Computed values

cubic ZnS, Ag incorporated on the Zn sublattice, charge -1, atom: Zn with 4 S at 2.28 to 2.35 Å, 3.8 Å from the defect / HSE06 ΔSCF on r2SCAN geometries (remark: such values missed their lab check, which had only other elements) / Zn 2p core-level shift relative to the perfect crystal -0.48 eV
hydroxylated anatase TiO2(001), with 4.7 terminal OH per nm², surface Ti atom (bonded to 5 O, and to N of the adsorbate; 1.6 Å below the adsorbate-free surface's top heavy atom) beside intact adsorbed HNMe2, coverage 0.78 per nm² / PBEsol ΔSCF on r2SCAN+rVV10 geometries (remark: the real surface's full reconstruction is left out; its calibration, in a metal, may not carry over; at best metastable, as a reacted form is lower; less sure for a transition metal in a compound) / EB(Ti 2p3/2) (adsorbate-free surface E_vac = 0, calibrated to one experimental line) 462.91 eV
Rh(CH3C(O)CHC(CH2)O)(CO)2 adsorbed on the Rh(100) surface / rev-vdW-DF2 / nearest-neighbour distance from adsorbate Rh to surface Rh 2.69 Å / smallest bond length between C of the adsorbate and Rh of the surface 1.95 Å / smallest bond length between O of the adsorbate and Rh of the surface 2.08 Å / r_max(C–C), adsorbate-internal bonds 1.51 Å / max. Rh-O bond length (adsorbate) 2.21 Å / max. C-O bond length (adsorbate) 1.36 Å
step MoI4* + H* → MoI3* + HI* on Si-terminated Mo3Si(110) at a pre-existing H coverage of 14.8 per nm², 1.35 nm² cell / optB88-vdW//rev-vdW-DF2 (remark: the same calculation in rev-vdW-DF2 missed its lab check on clean surfaces' barriers; the barrier may be far too high, as the path may not begin at the reactant's lowest pose; the layer rearranges into a higher form than its reference, and a lower one may exist; only an estimate, as no saddle converged) / change in transition-state energy from the clean surface, with both energies relative to the gas 1.79 eV
SiH3Cl(ads) → SiH3(ads) + Cl(ads) on Si-terminated tetragonal MoSi2(112), N(CH3)2-precovered at 4.0 nm⁻², 1.24 nm² cell / rev-vdW-DF2 (remark: the barrier may be too low, as DFT didn't follow the whole path) / Si–Cl distance in the transition state, breaking bond 3.42 Å / ν‡ (magnitude of the imaginary frequency, fixed slab) 53 1/cm / net Bader charge of the adsorbate at the transition state -0.44 e / ZPE difference between transition state and initial state -0.04 eV
free-standing (001) slab of polar orthorhombic (Pca21) Hf0.5Zr0.5O2 with 8 cation layers, polar axis c, Hf and Zr in alternate planes, bare, faces named by its polarization as cut / r2SCAN+rVV10 (remark: not checked against measurements; the film left that phase as it relaxed, and what it became depends on the search) / avg. O bond length (O CN = 4, positive polar face) 2.24 Å / avg. Bader charge of O (CN = 4, +P surface) -1.37 e
gaseous ZrCpCl3, name: trichloro(cyclopentadienyl)zirconium / G0W0@ωB97X-D3(BJ)//ωB97X-D3(BJ) (remark: not checked against measurements) / vertical ionization energy from occupied level 1 (counted from the HOMO, degenerate levels as one) 9.9 eV / vertical ionization energy from occupied level 2 (counted from the HOMO, degenerate levels as one) 11.2 eV / vertical ionization energy from occupied level 3 (counted from the HOMO, degenerate levels as one) 11.7 eV / vertical ionization energy from occupied level 4 (counted from the HOMO, degenerate levels as one) 12.2 eV / vertical ionization energy from occupied level 5 (counted from the HOMO, degenerate levels as one) 12.6 eV / vertical ionization energy from occupied level 6 (counted from the HOMO, degenerate levels as one) 14.2 eV
restructured bare β-Si3N4(0001) surface, one impact of a neutral 35 eV Ar atom, incident along the normal, aimed at a point 0.1 Å from the highest atom, which is N, on a line that passes 0.10 Å from N at the top and 1.47 Å from Si 0.6 Å below the top, slab at 0 K, depths below the host's highest atom, negative above it / r2SCAN molecular dynamics (remark: one trajectory, not a mean) / ΔPE at 32.8 fs 14.95 eV / ΔPE at 47.2 fs 14.23 eV / ΔPE at 109.6 fs 20.89 eV / ΔPE at 154.6 fs 14.43 eV / ΔPE at 216 fs 12.37 eV / ΔPE at 254.7 fs 11.10 eV